At the r²SCAN level, copper impurity at the CSL Σ3 (112)[1-10] symmetric tilt boundary in face-centred cubic rhodium (most favorable interstitial site, 1 solute per 0.71 nm² of boundary) (remark: this method missed its lab check) shows an impurity segregation energy with respect to the substitutional position in bulk Rh (negative = attractive) of 1.61 eV.